Simulation summary

When a free pair of neutral germanium and tantalum atoms (lowest electronic state found, relative to the separate atoms) is calculated with scalar-relativistic PBE0 (remark: not checked against measurements), the interatomic potential at 0.8 Å is 464.6 eV and the interatomic potential at 0.9 Å is 282.3 eV.